Computed values

1. Sr4PbS5 (I4/mmm), Sb substituting for S (next to 6 Sr), 1 in 25: r²SCAN total magnetization of the cell 1 μB